DFT results

With r2SCAN, we obtain for the V-Mn-Ga compound V$_{2}$Mn$_{3}$Ga$_{3}$ [Immm] an average Bader charge of V of 0.52 e, an average Bader charge of Mn of 0.15 e and an average Bader charge of Ga of -0.50 e.

Calculations on Eu2RhH7 [C2/c] with r2SCAN yield an average Bader charge of Eu of 1.52 e, an average Bader charge of Rh of 0.09 e and an average Bader charge of H of -0.45 e.

With r2SCAN, we obtain for Ba$_{4}$Al$_{3}$TiO$_{4}$(PO$_{4}$)$_{4}$F$_{4}$ [P-1] an average Bader charge of Ba of 1.71 e, an average Bader charge of Al of 2.62 e, an average Bader charge of Ti of 2.40 e, an average Bader charge of P of 3.88 e, an average Bader charge of O of -1.45 e and an average Bader charge of F of -0.87 e.

With r2SCAN, we obtain for SrWON$_{2}$ [Pmc2$_{1}$] an average Bader charge of Sr of 1.59 e, an average Bader charge of W of 2.69 e, an average Bader charge of O of -1.30 e and an average Bader charge of N of -1.49 e.